First-principles data

crystal	space group	system	method	remark	result
SrPbPBr	Pmm2	-	PBEsol	without LO-TO splitting	highest zone-center phonon frequency 277 cm⁻¹
Au3Ag2Sn	C2/m	-1.5% biaxial strain in the (001) plane	r2SCAN	-	density of states within about 0.2 eV of the Fermi level 0.216 states/eV per atom; energy relative to the unstrained cell 5.157 meV/atom; mean in-plane stress, positive in tension -3.167 GPa